Simulation summary

| crystal | space group | method | remark | result |
|---|---|---|---|---|
| orthorhombic TiTaAl₄ | No. 38 | PW91 | - | density of states within about 0.2 eV of the Fermi level 0.576 states/eV per atom |
| rhombohedral BiRuFe₂O₆ | No. 146 | PW91 | not the ground state; doubtful: the run may have ended in a false, metastable or unconverged electronic or spin state | density of states within about 0.2 eV of the Fermi level 0.844 states/eV per atom; spin polarisation near the Fermi level -27.73 %; largest spin moment on one atom 3.264 μB |